Calculated properties

Ag at the Σ27 (115)[1-10] symmetric tilt grain boundary in fcc Cu, substituting for Cu 2.0 Å from the boundary plane, one solute atom per 1.00 nm² by r²SCAN (remark: this method missed its lab check) → dopant or impurity segregation energy, bulk Cu substitutional site as zero (negative if trapped) -0.15 eV